Computed values

* Hf5CuPb3 intermetallic (#193), structure optimized with r2SCAN: r²SCAN + Boltzmann transport with a constant mean free path (remark: this method missed its lab check; a component's sign depends on the scattering that is assumed; may not be converged; the bands' parts of the mean Hall coefficient nearly cancel, so unequal scattering could change even its sign; so anisotropic that a polycrystal's value can lie far from the mean) ordinary weak-field Hall coefficient at 295 K (negative if electron-like) (field along a) -1.24 ×10⁻¹⁰ m³/C, ordinary weak-field Hall coefficient at 295 K (negative if electron-like) (field along c) 0.969 ×10⁻¹⁰ m³/C, ordinary weak-field Hall coefficient at 295 K (negative if electron-like) (averaged over directions) -0.506 ×10⁻¹⁰ m³/C
* CuBi (Pmma), r2SCAN structure, axes b < a < c: HSE06 + Boltzmann transport with a constant relaxation time (remark: the same calculation in r2SCAN missed its lab check on Hall coefficients for a constant mean free path; without dispersion, so weakly bound layers or chains may lie too far apart; so anisotropic that a polycrystal's value can lie far from the mean) ordinary weak-field Hall coefficient at 295 K (negative if electron-like) (field along a) 2.84 ×10⁻¹⁰ m³/C, ordinary weak-field Hall coefficient at 295 K (negative if electron-like) (field along b) -7.96 ×10⁻¹⁰ m³/C, ordinary weak-field Hall coefficient at 295 K (negative if electron-like) (field along c) 0.908 ×10⁻¹⁰ m³/C, ordinary weak-field Hall coefficient at 295 K (negative if electron-like) (averaged over directions) -1.41 ×10⁻¹⁰ m³/C
* rhenium carbide (Re2C) (#194), structure optimized with r2SCAN: PBEsol + Boltzmann transport with a constant relaxation time (remark: the same calculation in r2SCAN missed its lab check on Hall coefficients for a constant mean free path; so anisotropic that a polycrystal's value can lie far from the mean) ordinary weak-field Hall coefficient at 295 K (negative if electron-like) (field along a) 0.779 ×10⁻¹⁰ m³/C, ordinary weak-field Hall coefficient at 295 K (negative if electron-like) (field along c) -2.04 ×10⁻¹⁰ m³/C, ordinary weak-field Hall coefficient at 295 K (negative if electron-like) (averaged over directions) -0.161 ×10⁻¹⁰ m³/C
* LaZnSn intermetallic (#194), structure optimized with r2SCAN: LAK + Boltzmann transport with a constant relaxation time (remark: the same calculation in r2SCAN missed its lab check on Hall coefficients for a constant mean free path; the mean Hall coefficient's sign depends on the scattering that is assumed) ordinary weak-field Hall coefficient at 295 K (negative if electron-like) (field along a) 3.44 ×10⁻¹⁰ m³/C, ordinary weak-field Hall coefficient at 295 K (negative if electron-like) (field along c) 22.7 ×10⁻¹⁰ m³/C, ordinary weak-field Hall coefficient at 295 K (negative if electron-like) (averaged over directions) 9.87 ×10⁻¹⁰ m³/C
* rutile NbO2 (P42/mnm), r2SCAN structure: HSE06 + Boltzmann transport with a constant relaxation time (remark: the same calculation in r2SCAN missed its lab check on Hall coefficients for a constant mean free path; the lattice has imaginary phonons at 295 K in one or more functionals; so anisotropic that a polycrystal's value can lie far from the mean) ordinary weak-field Hall coefficient at 295 K (negative if electron-like) (field along a) -1.80 ×10⁻¹⁰ m³/C, ordinary weak-field Hall coefficient at 295 K (negative if electron-like) (field along c) -11.1 ×10⁻¹⁰ m³/C, ordinary weak-field Hall coefficient at 295 K (negative if electron-like) (averaged over directions) -4.89 ×10⁻¹⁰ m³/C
* L12 zirconium trialuminide, structure optimized with r2SCAN: r²SCAN + Boltzmann transport with a constant relaxation time (remark: this method missed its lab check on Hall coefficients for a constant mean free path) ordinary weak-field Hall coefficient at 295 K (negative if electron-like) -2.13 ×10⁻¹⁰ m³/C
* Y5Al3C4 (P4/mbm), r2SCAN structure: r²SCAN + Boltzmann transport with a constant relaxation time (remark: this method missed its lab check on Hall coefficients for a constant mean free path) ordinary weak-field Hall coefficient at 295 K (negative if electron-like) (field along a) -6.75 ×10⁻¹⁰ m³/C, ordinary weak-field Hall coefficient at 295 K (negative if electron-like) (field along c) -17.0 ×10⁻¹⁰ m³/C, ordinary weak-field Hall coefficient at 295 K (negative if electron-like) (averaged over directions) -10.2 ×10⁻¹⁰ m³/C
* β-molybdenum monoboride, relaxed using the r2SCAN functional, c the shortest axis and b the longest: r²SCAN+SOC + Boltzmann transport with a constant relaxation time (remark: the same calculation in r2SCAN missed its lab check on Hall coefficients for a constant mean free path) ordinary weak-field Hall coefficient at 295 K (negative if electron-like) (field along a) -0.815 ×10⁻¹⁰ m³/C, ordinary weak-field Hall coefficient at 295 K (negative if electron-like) (field along b) -0.834 ×10⁻¹⁰ m³/C, ordinary weak-field Hall coefficient at 295 K (negative if electron-like) (field along c) -1.96 ×10⁻¹⁰ m³/C, ordinary weak-field Hall coefficient at 295 K (negative if electron-like) (averaged over directions) -1.20 ×10⁻¹⁰ m³/C
* La3TiBi5 (P63/mcm), r2SCAN structure: r²SCAN+SOC + Boltzmann transport with a constant mean free path (remark: the same calculation in r2SCAN missed its lab check; without dispersion, so weakly bound layers or chains may lie too far apart; the mean Hall coefficient's sign depends on the scattering that is assumed; so anisotropic that a polycrystal's value can lie far from the mean) ordinary weak-field Hall coefficient at 295 K (negative if electron-like) (field along a) 6.35 ×10⁻¹⁰ m³/C, ordinary weak-field Hall coefficient at 295 K (negative if electron-like) (field along c) 2.40 ×10⁻¹⁰ m³/C, ordinary weak-field Hall coefficient at 295 K (negative if electron-like) (averaged over directions) 5.03 ×10⁻¹⁰ m³/C
* delta-elemental gallium, structure optimized with r2SCAN: PBEsol + Boltzmann transport with a constant relaxation time (remark: the same calculation in r2SCAN missed its lab check on Hall coefficients for a constant mean free path; the mean Hall coefficient's sign depends on the scattering that is assumed) ordinary weak-field Hall coefficient at 295 K (negative if electron-like) (field along a) 0.543 ×10⁻¹⁰ m³/C, ordinary weak-field Hall coefficient at 295 K (negative if electron-like) (field along c) 1.41 ×10⁻¹⁰ m³/C, ordinary weak-field Hall coefficient at 295 K (negative if electron-like) (averaged over directions) 0.832 ×10⁻¹⁰ m³/C
* Zr5Sb3As (P63/mcm), r2SCAN structure: r²SCAN+SOC + Boltzmann transport with a constant relaxation time (remark: the same calculation in r2SCAN missed its lab check on Hall coefficients for a constant mean free path; a component's sign depends on the scattering that is assumed) ordinary weak-field Hall coefficient at 295 K (negative if electron-like) (field along a) -7.96 ×10⁻¹⁰ m³/C, ordinary weak-field Hall coefficient at 295 K (negative if electron-like) (field along c) -5.12 ×10⁻¹⁰ m³/C, ordinary weak-field Hall coefficient at 295 K (negative if electron-like) (averaged over directions) -7.01 ×10⁻¹⁰ m³/C
* Mg3Ir (P63/mmc), r2SCAN structure: r²SCAN + Boltzmann transport with a constant mean free path (remark: this method missed its lab check) ordinary weak-field Hall coefficient at 295 K (negative if electron-like) (field along a) 1.10 ×10⁻¹⁰ m³/C, ordinary weak-field Hall coefficient at 295 K (negative if electron-like) (field along c) 1.14 ×10⁻¹⁰ m³/C, ordinary weak-field Hall coefficient at 295 K (negative if electron-like) (averaged over directions) 1.11 ×10⁻¹⁰ m³/C
* PtPb4 intermetallic (#125), structure optimized with r2SCAN: LAK + Boltzmann transport with a constant relaxation time (remark: the same calculation in r2SCAN missed its lab check on Hall coefficients for a constant mean free path; the mean Hall coefficient's sign depends on the scattering that is assumed) ordinary weak-field Hall coefficient at 295 K (negative if electron-like) (field along a) 1.57 ×10⁻¹⁰ m³/C, ordinary weak-field Hall coefficient at 295 K (negative if electron-like) (field along c) -3.34 ×10⁻¹⁰ m³/C, ordinary weak-field Hall coefficient at 295 K (negative if electron-like) (averaged over directions) -0.070 ×10⁻¹⁰ m³/C
* YPt2Sn intermetallic (#194), structure optimized with r2SCAN: r²SCAN+SOC + Boltzmann transport with a constant relaxation time (remark: the same calculation in r2SCAN missed its lab check on Hall coefficients for a constant mean free path; so anisotropic that a polycrystal's value can lie far from the mean) ordinary weak-field Hall coefficient at 295 K (negative if electron-like) (field along a) 1.01 ×10⁻¹⁰ m³/C, ordinary weak-field Hall coefficient at 295 K (negative if electron-like) (field along c) 6.18 ×10⁻¹⁰ m³/C, ordinary weak-field Hall coefficient at 295 K (negative if electron-like) (averaged over directions) 2.74 ×10⁻¹⁰ m³/C
* SrSnP (P4/nmm), r2SCAN structure: r²SCAN + Boltzmann transport with a constant mean free path (remark: this method missed its lab check; without dispersion, so weakly bound layers or chains may lie too far apart; so anisotropic that a polycrystal's value can lie far from the mean) ordinary weak-field Hall coefficient at 295 K (negative if electron-like) (field along a) -1.06 ×10⁻¹⁰ m³/C, ordinary weak-field Hall coefficient at 295 K (negative if electron-like) (field along c) -3.61 ×10⁻¹⁰ m³/C, ordinary weak-field Hall coefficient at 295 K (negative if electron-like) (averaged over directions) -1.91 ×10⁻¹⁰ m³/C
* pentavanadium trisilicide (#140), structure optimized with r2SCAN: LAK + Boltzmann transport with a constant relaxation time (remark: the same calculation in r2SCAN missed its lab check on Hall coefficients for a constant mean free path; the mean Hall coefficient's sign depends on the scattering that is assumed) ordinary weak-field Hall coefficient at 295 K (negative if electron-like) (field along a) 0.886 ×10⁻¹⁰ m³/C, ordinary weak-field Hall coefficient at 295 K (negative if electron-like) (field along c) -2.37 ×10⁻¹⁰ m³/C, ordinary weak-field Hall coefficient at 295 K (negative if electron-like) (averaged over directions) -0.199 ×10⁻¹⁰ m³/C
* NiPdAs (P-62m), r2SCAN structure: HSE06 + Boltzmann transport with a constant mean free path (remark: the same calculation in r2SCAN missed its lab check) ordinary weak-field Hall coefficient at 295 K (negative if electron-like) (field along a) 1.10 ×10⁻¹⁰ m³/C, ordinary weak-field Hall coefficient at 295 K (negative if electron-like) (field along c) -1.28 ×10⁻¹⁰ m³/C, ordinary weak-field Hall coefficient at 295 K (negative if electron-like) (averaged over directions) 0.307 ×10⁻¹⁰ m³/C
* famatinite-type Cu3SbSe4, structure optimized with r2SCAN: r²SCAN + Boltzmann transport with a constant mean free path (remark: this method missed its lab check) ordinary weak-field Hall coefficient at 295 K (negative if electron-like) (field along a) 19.6 ×10⁻¹⁰ m³/C, ordinary weak-field Hall coefficient at 295 K (negative if electron-like) (field along c) -1.04 ×10⁻¹⁰ m³/C, ordinary weak-field Hall coefficient at 295 K (negative if electron-like) (averaged over directions) 12.7 ×10⁻¹⁰ m³/C
* C15 Al2Sc (Fd-3m): r²SCAN + Boltzmann transport with electron-phonon scattering (remark: this method missed its lab check on Hall coefficients for a constant mean free path) ordinary weak-field Hall coefficient at 295 K (negative if electron-like) 2.65 ×10⁻¹⁰ m³/C, phonon-limited Hall mobility at 295 K 17 cm²/(V s)
* strontium nickel germanide (SrNi2Ge2) (#139), structure optimized with r2SCAN: PBEsol + Boltzmann transport with a constant mean free path (remark: the same calculation in r2SCAN missed its lab check) ordinary weak-field Hall coefficient at 295 K (negative if electron-like) (field along a) 0.090 ×10⁻¹⁰ m³/C, ordinary weak-field Hall coefficient at 295 K (negative if electron-like) (field along c) 0.622 ×10⁻¹⁰ m³/C, ordinary weak-field Hall coefficient at 295 K (negative if electron-like) (averaged over directions) 0.267 ×10⁻¹⁰ m³/C
* NiPdSi (P-62m), r2SCAN structure: r²SCAN+SOC + Boltzmann transport with a constant mean free path (remark: the same calculation in r2SCAN missed its lab check; the mean Hall coefficient's sign depends on the scattering that is assumed) ordinary weak-field Hall coefficient at 295 K (negative if electron-like) (field along a) 7.96 ×10⁻¹⁰ m³/C, ordinary weak-field Hall coefficient at 295 K (negative if electron-like) (field along c) -7.12 ×10⁻¹⁰ m³/C, ordinary weak-field Hall coefficient at 295 K (negative if electron-like) (averaged over directions) 2.94 ×10⁻¹⁰ m³/C
* LiYGa4 intermetallic (#187), structure optimized with r2SCAN: HSE06 + Boltzmann transport with a constant relaxation time (remark: the same calculation in r2SCAN missed its lab check on Hall coefficients for a constant mean free path; the mean Hall coefficient's sign depends on the scattering that is assumed) ordinary weak-field Hall coefficient at 295 K (negative if electron-like) (field along a) 9.50 ×10⁻¹⁰ m³/C, ordinary weak-field Hall coefficient at 295 K (negative if electron-like) (field along c) 81.1 ×10⁻¹⁰ m³/C, ordinary weak-field Hall coefficient at 295 K (negative if electron-like) (averaged over directions) 33.4 ×10⁻¹⁰ m³/C
* Hf3Sb (I-4), r2SCAN structure: LAK + Boltzmann transport with a constant mean free path (remark: the same calculation in r2SCAN missed its lab check; so anisotropic that a polycrystal's value can lie far from the mean) ordinary weak-field Hall coefficient at 295 K (negative if electron-like) (field along a) -8.38 ×10⁻¹⁰ m³/C, ordinary weak-field Hall coefficient at 295 K (negative if electron-like) (field along c) -7.19 ×10⁻¹⁰ m³/C, ordinary weak-field Hall coefficient at 295 K (negative if electron-like) (averaged over directions) -7.98 ×10⁻¹⁰ m³/C
* A15 Zr3Au (Pm-3n): r²SCAN + Boltzmann transport with electron-phonon scattering (remark: this method missed its lab check on Hall coefficients for a constant mean free path) ordinary weak-field Hall coefficient at 295 K (negative if electron-like) -1.70 ×10⁻¹⁰ m³/C, phonon-limited Hall mobility at 295 K 3.5 cm²/(V s)